Simulation summary

OPYZn [No. 129]
functional: r2SCAN meta-GGA
shortest Y–O distance: 2.23 angstrom
shortest Zn–P distance: 2.46 angstrom

Cs2F6S [No. 164]
functional: r2SCAN meta-GGA
shortest S–F distance: 1.87 angstrom
shortest Cs–F distance: 3.13 angstrom

La5OSi3 [No. 193]
functional: r2SCAN meta-GGA
shortest La–O distance: 2.65 angstrom
shortest La–Si distance: 3.10 angstrom

Zr2TiIr2In3 [Amm2]
functional: r2SCAN meta-GGA
shortest Ti–Ir distance: 2.69 angstrom
shortest Zr–Ir distance: 2.78 angstrom
shortest Ir–In distance: 2.88 angstrom

BiGeSr [No. 63]
functional: r2SCAN+rVV10
d_NN(Ge–Ge): 2.56 angstrom
shortest Sr–Ge distance: 3.25 angstrom
d_NN(Bi–Bi): 3.28 angstrom

Ga3RhY8 [No. 186]
functional: r2SCAN meta-GGA
shortest Y–Rh distance: 2.75 angstrom
shortest Y–Ga distance: 2.94 angstrom

B2Hf2InRu5 [No. 127]
functional: r2SCAN meta-GGA
shortest Ru–B distance: 2.18 angstrom
shortest Hf–B distance: 2.70 angstrom
shortest Ru–In distance: 2.70 angstrom

C10H8N2O5 [No. 46]
functional: r2SCAN+rVV10
shortest H–O distance: 1.01 angstrom
shortest H–N distance: 1.02 angstrom
shortest C–H distance: 1.08 angstrom
shortest C–O distance: 1.23 angstrom
shortest C–N distance: 1.32 angstrom

Bi2P2PdPt7 [No. 139]
functional: r2SCAN meta-GGA
shortest Pt–P distance: 2.28 angstrom
shortest Pd–Pt distance: 2.78 angstrom
shortest Pt–Bi distance: 2.82 angstrom

Ru5ScZr4 [No. 123]
functional: r2SCAN meta-GGA
shortest Zr–Ru distance: 2.76 angstrom
shortest Sc–Ru distance: 2.83 angstrom

As2Co2Nd [No. 139]
functional: r2SCAN meta-GGA
shortest Co–As distance: 2.32 angstrom
shortest Nd–As distance: 3.17 angstrom

GeMn4S8 [No. 166]
functional: r2SCAN meta-GGA
shortest Mn–S distance: 2.38 angstrom
shortest Ge–S distance: 2.53 angstrom

MnRu2Ti [No. 225]
functional: r2SCAN meta-GGA
shortest Mn–Ru distance: 2.63 angstrom
shortest Ti–Ru distance: 2.63 angstrom

Hf6IrTe2 [No. 189]
functional: r2SCAN meta-GGA
shortest Hf–Ir distance: 2.65 angstrom
shortest Hf–Te distance: 2.97 angstrom

CuGaMnNi [No. 216]
functional: r2SCAN meta-GGA
shortest Mn–Cu distance: 2.53 angstrom
shortest Mn–Ni distance: 2.53 angstrom
shortest Ni–Ga distance: 2.53 angstrom

AlHg2KS4 [No. 23]
functional: r2SCAN+rVV10
shortest Al–S distance: 2.27 angstrom
shortest Hg–S distance: 2.38 angstrom
shortest K–S distance: 3.33 angstrom

Sc4RuAg [P4/mmm]
functional: r2SCAN meta-GGA
shortest Sc–Ru distance: 2.76 angstrom
shortest Sc–Ag distance: 2.96 angstrom

Cr5NiS8 [No. 2]
functional: r2SCAN meta-GGA
shortest Cr–S distance: 2.34 angstrom
shortest Ni–S distance: 2.42 angstrom

C16H22N4NiO10S2 [No. 2]
functional: r2SCAN+rVV10
shortest H–O distance: 0.97 angstrom
shortest N–H distance: 1.02 angstrom
shortest H–C distance: 1.08 angstrom
shortest N–C distance: 1.32 angstrom
d_NN(C–C): 1.37 angstrom
shortest O–S distance: 1.46 angstrom

TiNbAuZn [Pmmm]
functional: r2SCAN meta-GGA
shortest Au–Zn distance: 2.81 angstrom
shortest Ti–Nb distance: 2.81 angstrom

CaLaPd2 [No. 26]
functional: r2SCAN meta-GGA
d_NN(Pd–Pd): 2.86 angstrom
shortest La–Pd distance: 3.02 angstrom
shortest Ca–Pd distance: 3.05 angstrom

Ag2Au3Ga [No. 15]
functional: r2SCAN meta-GGA
shortest Au–Ga distance: 2.55 angstrom
d_NN(Ag–Ag): 2.82 angstrom

Al2Ba3Ge2 [No. 71]
functional: r2SCAN meta-GGA
d_NN(Al–Al): 2.59 angstrom
shortest Al–Ge distance: 2.59 angstrom
shortest Ba–Al distance: 3.52 angstrom
shortest Ba–Ge distance: 3.52 angstrom

CFeRu2Zr [No. 123]
functional: r2SCAN meta-GGA
shortest Fe–C distance: 1.95 angstrom
shortest Ru–C distance: 2.04 angstrom
shortest Zr–Ru distance: 2.82 angstrom